Computed values

When HfAl5 [Cmmm] is calculated with r²SCAN, the lowest zone-center optical phonon frequency (negative if imaginary) is 154.9 cm^-1. We ran GGA-PBEsol on Cr2In [I4/mmm] and found that its lowest zone-center optical phonon frequency (negative if imaginary) is 164.3 cm^-1. When CsHO [Cmc21] (+3% biaxial strain in the (001) plane) is calculated with r²SCAN, the lowest zone-center optical phonon frequency (negative if imaginary) is 46.61 cm^-1, the average high-frequency dielectric constant is 2.719 and the isotropically averaged refractive index n(λ → ∞) is 1.649. When SiTeS4 [P2/m] is calculated with r²SCAN+D3(BJ), the lowest zone-center optical phonon frequency (negative if imaginary) is 112.9 cm^-1. When ordered Pt5Sn0.5Ge0.5 [P-1] is calculated with r²SCAN, the lowest zone-center optical phonon frequency (negative if imaginary) is -26.25 cm^-1. We ran MACE-MPA-0 (machine-learned potential) on Pb3SnS2Se2 [R-3m] and found that its lowest zone-center optical phonon frequency (negative if imaginary) is -25.17 cm^-1. We ran MACE-MPA-0 (machine-learned potential) on Ba3Sc2ZrO9 [P-3m1] (+4.5% (11-20) biaxial strain) and found that its lowest zone-center optical phonon frequency (negative if imaginary) is 47.95 cm^-1. We ran GGA-PBEsol on AgCNS [Pnnm] and found that its lowest zone-center optical phonon frequency (negative if imaginary) is 19.34 cm^-1. When Cs2Li2SnO4 [C2/m] (cell parameters taken from Rb2Li2SnO4) is calculated with r²SCAN, the lowest zone-center optical phonon frequency (negative if imaginary) is 73.05 cm^-1, the average high-frequency dielectric constant is 3.837 and the isotropically averaged refractive index n(λ → ∞) is 1.959. When cubic TiS2 [Fd-3m] is calculated with vdW-DF2, the lowest zone-center optical phonon frequency (negative if imaginary) is -116.6 cm^-1. We ran GGA-PBEsol on Cd3MgSTe3 [R3m] and found that its lowest zone-center optical phonon frequency (negative if imaginary) is 22.45 cm^-1, its lattice thermal conductivity (κ_xx + κ_yy + κ_zz)/3 at 300 K is 3.352 W/(m·K), its lattice thermal conductivity κ_⊥ (normal to c) at 300 K is 3.627 W/(m·K) and its lattice thermal conductivity (κ_xx + κ_yy + κ_zz)/3 at 300 K with one isotope per element is 3.403 W/(m·K). We ran GGA-PBEsol on ScPt2Pb [Fm-3m] and found that its lowest zone-center optical phonon frequency (negative if imaginary) is 50.81 cm^-1. When RbZn4P2Bi [R-3m] (cell parameters taken from RbCd4P2Bi) is calculated with PET-MAD-S 1.6 (machine-learned potential), the lowest zone-center optical phonon frequency (negative if imaginary) is 12.58 cm^-1. When RbMgN3O6 [R3] is calculated with r²SCAN, the lowest zone-center optical phonon frequency (negative if imaginary) is 81.42 cm^-1, the average high-frequency dielectric constant is 2.650, the isotropically averaged refractive index n(λ → ∞) is 1.628 and the linear birefringence (e-ray index minus o-ray index) is -0.024. We ran GGA-PBEsol on GaAuBi2 [R3m] (at 1.5 GPa) and found that its lowest zone-center optical phonon frequency (negative if imaginary) is 20.28 cm^-1. When B3AlP3Sb [Cm] is calculated with SevenNet-l3i5 (machine-learned potential), the lowest zone-center optical phonon frequency (negative if imaginary) is 123.6 cm^-1. When GeSe2O6 [P21/c] (+0.5% biaxial strain in the (100) plane) is calculated with GGA-PBEsol, the lowest zone-center optical phonon frequency (negative if imaginary) is 75.59 cm^-1, the average high-frequency dielectric constant is 3.646 and the isotropically averaged refractive index n(λ → ∞) is 1.909. We ran GGA-PBEsol on MgZnHgO3 [P2/m] and found that its lowest zone-center optical phonon frequency (negative if imaginary) is 64.70 cm^-1. We ran SG4 on HfCuRhIn [F-43m] and found that its lowest zone-center optical phonon frequency (negative if imaginary) is 110.7 cm^-1. We ran PET-OMat-S (machine-learned potential) on ordered Mo1.5W0.5N [Pmm2] and found that its lowest zone-center optical phonon frequency (negative if imaginary) is 118.1 cm^-1. When HfScZnGa [I-4m2] (cell parameters taken from HfTiZnGa) is calculated with PET-OMAD-S (machine-learned potential), the lowest zone-center optical phonon frequency (negative if imaginary) is 151.6 cm^-1. We ran r²SCAN on In4N2PSb [P3m1] (under biaxial strain of -3% in the (0001) plane, other dimensions fixed) and found that its lowest zone-center optical phonon frequency (negative if imaginary) is 17.37 cm^-1. When ordered Ba1.5Sr0.5SiS4 [C2] is calculated with GGA-PBEsol, the lowest zone-center optical phonon frequency (negative if imaginary) is 47.57 cm^-1, the average high-frequency dielectric constant is 4.896 and the isotropically averaged refractive index n(λ → ∞) is 2.213. When GaAl2N2P [P3m1] is calculated with GGA-PBEsol, the lowest zone-center optical phonon frequency (negative if imaginary) is 107.7 cm^-1, the phonon-induced electrical resistivity parallel to the basal plane at 300 K is 38.79 μΩ-cm, the phonon resistivity ρ_ph parallel to c at T = 300 K is 56.97 μΩ-cm, the electron-phonon coupling strength λ is 0.275 and the mean free path of electrons at 300 K is 16.21 nm.